DFT results

* ZrCu₂Ga (space group Fm-3m): r2SCAN+SOC ΔHf -0.3 eV atom⁻¹
* ScZrRuCo (space group P4mm), -2.4% biaxial strain in the (100) plane: HSE06 hybrid DFT average DOS within approximately ±0.2 eV of the Fermi level 0.249 states/eV per atom, mean Fermi velocity ⟨vF⟩ 5.655 10⁵ m/s, E(ε) − E(0) 16.78 meV per atom, average in-plane stress (tensile positive) -8.384 GPa
* LiClF₂ (space group R-3m): r2SCAN meta-GGA (remark: doubtful: two programs disagree under PBEsol) lattice constant c 16.89 Å
* Si₃GeSn₂ (space group P3m1): LAK atomic volume 26 Å^3/atom